First-principles data

| Compound | Space group | Functional | Remark | Top optical phonon [cm-1] |
|---|---|---|---|---|
| Ti₂CoPt₂Si₄ (titanium cobalt platinum silicide) | P3̄m1 | HSE06 hybrid DFT | without LO-TO splitting | 361 |
| Cs₂ZnSi (cesium zinc silicide) | Cmcm | DFT (PBEsol) | without LO-TO splitting | 342 |
| IrCuO₄ (iridium copper oxide) | Cmmm | HISS | doubtful; without LO-TO splitting | 843 |
| C₆H₁₄N₂Te₁₀ | P1̄ | r2SCAN+D4 | without LO-TO splitting | 3025 |
| ordered ZnS₀.₂₅Se₀.₅Te₀.₂₅ | Pmm2 | DFT (PBEsol) | without LO-TO splitting | 301 |
| Ta-Pt compound Ta₇Pt₆ | R3̄m | DFT (PBEsol) | without LO-TO splitting | 282 |
| Mg-Ga-Al compound MgGa₆Al | P4/mmm | PET-OMat-S (machine-learned potential) | without LO-TO splitting | 200 |
| ZrCo₂P₂ (zirconium cobalt phosphide) | P3̄m1 | MACE-MPA-0 (machine-learned potential) | without LO-TO splitting | 374 |
| Cu-Ni-Al compound CuNiAl | P3m1 | PET-OMat-S (machine-learned potential) | without LO-TO splitting | 375 |
| Ni-Mn-Ga compound Ni₃Mn₃Ga₂ | Pmmm | r2SCAN meta-GGA | not the ground state; doubtful; without LO-TO splitting | 291 |
| Ag-Pd-Sn compound AgPd₄Sn | F4̄3m | SevenNet-l3i5 (machine-learned potential) | without LO-TO splitting | 288 |
| Mn-Fe compound Mn₅Fe | Cm | PET-OMat-S (machine-learned potential) | without LO-TO splitting | 275 |
| La-Pb-Al compound La₁₂Pb₃Al | P4/mmm | PET-MAD-S 1.6 (machine-learned potential) | without LO-TO splitting | 199 |
| Co-Cu compound Co₂Cu₇ | P3̄1m | DFT (PBEsol) | without LO-TO splitting | 253 |
| Sn₃NbN (tin niobium nitride) | Pm3̄m | DFT (PBEsol) | without LO-TO splitting | 305 |
| Pd-Al compound Pd₇Al | I4/mmm | GFN1-xTB (tight binding) | without LO-TO splitting | 195 |